Computed values

* GeAs2STe3 [R3m, rhombohedral], on the lattice of GeSb2STe3: rev-vdW-DF2 calculated E_g 0.00 eV